First-principles data

r2SCAN meta-GGA predicts that the (11-20) facet of Pd2Al3 (P-3m1, no. 164) (D513 structure, 16.9 Å slab, relaxed in the 1×1 cell, cut between atomic planes 2.11 Å apart, with Pd and Al outermost on both sides, for the Al atom 2.11 Å below the outermost atom) has an outward displacement from the bulk site of 0.01 Å, a lateral displacement from the bulk site of 0.00 Å, a Bader charge of 1.84 e and a shortest Al-Pd distance of 2.501 Å.
r2SCAN meta-GGA predicts that the (010) facet of disilicon dinitride oxide (Cmc21, no. 36) (sinoite structure, axes c < b < a, 16.5 Å slab, relaxed in the 1×1 cell, cut between atomic planes 1.37 Å apart, with N outermost on both sides, for the Si atom 0.38 Å below the outermost atom) has an outward displacement from the bulk site of -0.21 Å, a lateral displacement from the bulk site of 0.23 Å, a Bader charge of 2.99 e and a shortest Si-N distance of 1.598 Å.
r2SCAN meta-GGA predicts that the (11-20) facet of scandium (P63/mmc, no. 194) (16.7 Å slab, relaxed in the 1×1 cell, cut between atomic planes 1.67 Å apart, for the Sc atom 1.65 Å below the outermost atom) (remark: a lower, probably false magnetic state was set aside) has an outward displacement from the bulk site of -0.05 Å, a lateral displacement from the bulk site of 0.08 Å and a shortest Sc-Sc distance of 3.156 Å.
DFT (PBEsol) predicts that a step kink (step edge ∥ [1-11]) on the (110) surface of tantalum (Im-3m, no. 229) (unreconstructed, from the vicinal (11 7 -2) surface with kinks 7.6 Å apart and terraces 9.0 Å wide, for the Ta atom with 8 neighbours within 3.41 Å) has an outward displacement from the bulk site (normal to the vicinal surface) of -0.19 Å, a mean change in its bond lengths from the bulk of -3.0 % and a centre of its occupied d states (relative to the Fermi level) of -1.57 eV.
r2SCAN meta-GGA predicts that the (111) facet of boron phosphide (F-43m, no. 216) (18.3 Å slab, relaxed in the 1×1 cell, cut between atomic planes 1.96 Å apart, with B outermost on one side and P on the other, on the side cut with P outermost, for the B atom 0.55 Å below the outermost atom) (remark: may depend on the slab's thickness) has an outward displacement from the bulk site of 0.02 Å, a lateral displacement from the bulk site of 0.00 Å, a Bader charge of 0.54 e, a shortest B-P distance of 1.93 Å and an atomic magnetic moment of 0.00 μB.
r2SCAN meta-GGA predicts that the (10-11) facet of molybdenum phosphide (P-6m2, no. 187) (WC-type structure, 16.8 Å slab, relaxed in the 1×1 cell, cut between atomic planes 1.75 Å apart, with Mo outermost on one side and P on the other, on the side cut with P outermost, for the Mo atom 0.53 Å below the outermost atom) (remark: r2SCAN probably overstates the clean faces' magnetism) has an outward displacement from the bulk site of -0.12 Å, a lateral displacement from the bulk site of 0.11 Å, a Bader charge of 0.83 e, a shortest Mo-P distance of 2.39 Å and an atomic magnetic moment of 0.44 μB.
r2SCAN meta-GGA predicts that the (100) facet of Cu3Pd (Pm-3m, no. 221) (L12 structure, 18.4 Å slab, relaxed in the 1×1 cell, cut between atomic planes 1.84 Å apart, with Cu outermost on one side and Cu and Pd on the other, on the side cut with Cu and Pd outermost, for the Cu atom 0.14 Å below the outermost atom) has an outward displacement from the bulk site of -0.11 Å, a lateral displacement from the bulk site of 0.00 Å, a Bader charge of 0.11 e and a shortest Cu-Cu distance of 2.503 Å.
r2SCAN meta-GGA gives the (100) facet of barium titanate (P4mm, no. 99) (tetragonal perovskite structure, 15.9 Å slab, relaxed in the 1×1 cell, cut between atomic planes 1.99 Å apart, with Ti and O outermost on one side and Ba and O on the other, on the side cut with Ti and O outermost, for the Ti atom 0.14 Å below the outermost atom) (remark: in r2SCAN the structure is unstable, or nearly so, even before it's strained; may depend on the slab's thickness) an outward displacement from the bulk site of -0.12 Å, a lateral displacement from the bulk site of 0.07 Å, a Bader charge of 2.23 e and a shortest Ti-O distance of 1.773 Å.
DFT (PBEsol) gives a kink in the step along [1-10] on the (110) surface of Ir (Fm-3m) (unreconstructed, from the vicinal (10 11 -2) surface with kinks 10.8 Å apart and terraces 10.1 Å wide, for the Ir atom with 6 neighbours within 3.25 Å) an outward displacement from the bulk site (normal to the vicinal surface) of -0.19 Å, a mean change in its bond lengths from the bulk of -3.6 % and a centre of its occupied d states (relative to the Fermi level) of -2.79 eV.
r2SCAN meta-GGA gives the (100) facet of ruthenium dioxide (P42/mnm, no. 136) (rutile-type structure, 17.9 Å slab, relaxed in the 1×1 cell, cut between atomic planes 0.50 Å apart, with O outermost on both sides, for the O atom 1.79 Å below the outermost atom) an outward displacement from the bulk site of 0.04 Å, a lateral displacement from the bulk site of 0.04 Å, a Bader charge of -0.96 e and a shortest O-Ru distance of 1.932 Å.
r2SCAN meta-GGA predicts that the (11-20) facet of molybdenum monocarbide (P-6m2, no. 187) (WC-type structure, 16.0 Å slab, relaxed in the 1×1 cell, cut between atomic planes 1.46 Å apart, with Mo and C outermost on both sides, for the C atom 0.08 Å below the outermost atom) has an outward displacement from the bulk site of -0.18 Å, a lateral displacement from the bulk site of 0.16 Å, a Bader charge of -1.13 e and a shortest C-Mo distance of 2.024 Å.
r2SCAN meta-GGA predicts that the (011) facet of titanium monosilicide (Pnma, no. 62) (FeB-type structure, axes b < c < a, 17.6 Å slab, relaxed in the 1×1 cell, cut between atomic planes 0.62 Å apart, with Si outermost on both sides, for the Ti atom 1.46 Å below the outermost atom) (remark: r2SCAN probably overstates the clean faces' magnetism) has an outward displacement from the bulk site of 0.02 Å, a lateral displacement from the bulk site of 0.01 Å, a Bader charge of 1.21 e, a shortest Ti-Si distance of 2.562 Å and an atomic magnetic moment of 0.18 μB.
DFT (PBEsol) predicts that the step running along the [-12-10] direction on the (10-10) facet of cobalt (P63/mmc, no. 194) (unreconstructed, terrace ending in a close pair of planes, one layer high, from the vicinal (30-31) surface with terraces 11.9 Å wide, second lowest-energy edge termination in PBEsol, whose least coordinated atom is Co with 6 neighbours, mean over the Co atoms with 8 neighbours within 2.92 Å) has an outward displacement from the bulk site (normal to the vicinal surface) of -0.07 Å, a mean change in its bond lengths from the bulk of -1.3 %, a centre of its occupied d states (relative to the Fermi level) of -2.06 eV and an atomic magnetic moment of 1.77 μB.
r2SCAN meta-GGA gives the (100) facet of barium stannate (Pm-3m, no. 221) (cubic perovskite structure, 16.5 Å slab, relaxed in the 1×1 cell, cut between atomic planes 2.07 Å apart, with Ba and O outermost on one side and Sn and O on the other, on the side cut with Sn and O outermost, for the outermost O atom) (remark: may depend on the slab's thickness) an outward displacement from the bulk site of -0.03 Å, a lateral displacement from the bulk site of 0.00 Å, a Bader charge of -1.28 e and a shortest O-Sn distance of 2.067 Å.
r2SCAN meta-GGA predicts that the (111) facet of lithium fluoride (Fm-3m, no. 225) (16.1 Å slab, relaxed in the 1×1 cell, cut between atomic planes 1.15 Å apart, with Li outermost on one side and F on the other, on the side cut with F outermost, for the outermost F atom) (remark: a lower structure may be missing; may depend on the slab's thickness) has an outward displacement from the bulk site of -0.13 Å, a lateral displacement from the bulk site of 0.00 Å, a Bader charge of -0.54 e, a shortest F-Li distance of 1.884 Å and an atomic magnetic moment of 0.38 μB.
r2SCAN meta-GGA predicts that the (100) facet of lead (Fm-3m, no. 225) (17.5 Å slab, relaxed in the 1×1 cell, cut between atomic planes 2.50 Å apart, for the Pb atom 2.30 Å below the outermost atom) has an outward displacement from the bulk site of 0.10 Å, a lateral displacement from the bulk site of 0.00 Å, a Bader charge of -0.03 e and a shortest Pb-Pb distance of 3.398 Å.
r2SCAN meta-GGA predicts that the (01-12) facet of lithium tantalate (R3c, no. 161) (LiNbO3-type structure, 18.7 Å slab, relaxed in the 1×1 cell, cut between atomic planes 1.03 Å apart, with Li outermost on one side and O on the other, on the side cut with O outermost, for the O atom 0.85 Å below the outermost atom) (remark: may depend on the slab's thickness) has an outward displacement from the bulk site of 0.30 Å, a lateral displacement from the bulk site of 0.26 Å, a Bader charge of -1.27 e and a shortest O-Ta distance of 1.956 Å.